DFT results

K2PtTe2 in Immm | r2SCAN+rVV10 | formation energy -0.93 eV/atom
Hf3BiN in Cmcm, without spin polarization | r2SCAN | density 13.44 g/cm³ | cohesive energy 6.06 eV/atom | states at Fermi level 0.574 per eV per atom
Re2Rh2Ir in Cmcm | r2SCAN | shear modulus 190 GPa | Young's modulus 485 GPa
CoSiO3 in R-3 | r2SCAN+U | largest atomic moment 2.57 μB | magnetisation 0.00 T | lead of parallel spins over the best other order -6 meV per magnetic atom
orthorhombic inverse perovskite Ca3SiO in Pnma | r2SCAN | formation energy -1.64 eV/atom
SrTiF6 in R3 | PBE0 | calculated band gap 8.12 eV
BaAuSnGe2 in I4mm | r2SCAN | formation energy -0.49 eV/atom
Pd2B in Pnnm | r2SCAN | density 9.75 g/cm³ | energy above competing phases -32 meV/atom | cohesive energy 5.07 eV/atom | states at Fermi level 0.26 per eV per atom [measured: density = 9.93 g/cm³ (orthorhombic, theoretical density from lattice)]
BiCdO2Br in Cmcm | HSE06 | calculated least direct gap 3.13 eV
CaRuP in P4/nmm | r2SCAN | density 4.52 g/cm³ | cohesive energy 4.85 eV/atom | states at Fermi level 0.52 per eV per atom
Ho3Ag4Sb4 in P-43m | r2SCAN | volume 25.6 Å³/atom
Hf2Ni2Sn in P4/mbm | r2SCAN | volume 16.7 Å³/atom
Cs2Cu3SnF12 in R-3m | r2SCAN (remark: the magnetic order is undecided) | magnetic moment 0.06 μB/atom
TlLuMgS3 in P21/m | r2SCAN+rVV10 | volume 22.3 Å³/atom
HfSCl in Pmmn, without spin polarization | r2SCAN+rVV10 | volume 21.6 Å³/atom
SrRu2Ge2 in Fddd | r2SCAN | formation energy -0.55 eV/atom
Na5Fe4O9 in Imm2 | r2SCAN+U | largest atomic moment 3.73 μB | magnetisation 0.05 T | lead of parallel spins over the best other order -225 meV per magnetic atom
Na2AuBi in P63/mmc | r2SCAN | formation energy -0.41 eV/atom
IrPSe in P213 | DD-r2SCANH with spin-orbit coupling | excess of the least direct gap over the band gap by DD-r2SCANH 0.71 eV
Na2PbCl4 in I4/mmm | r2SCAN+rVV10 | density 3.56 g/cm³ | energy above competing phases 60 meV/atom | cohesive energy 3.31 eV/atom
AcPdSb in F-43m | HSE06 | calculated band gap 0.63 eV
Li6Zn5O8 in P1 | r2SCAN | formation energy -1.76 eV/atom
LiMg3Mn2Te6 in P-4m2 | r2SCAN | volume 32.5 Å³/atom
CsInO2 in P4/nmm | r2SCAN+rVV10 | volume 19.8 Å³/atom